Simulation summary

We ran r2SCAN on Pb at the Sn position in Cs₂ZnSnTe₄ (#121) (site fraction 1/4) and found that its lattice parameter a is 9.229 Å, its unit-cell edge length c is 7.384 Å, its average distance from the impurity site to the 4 nearest atoms is 2.873 Å and its relative change in volume per atom is 0.340 %.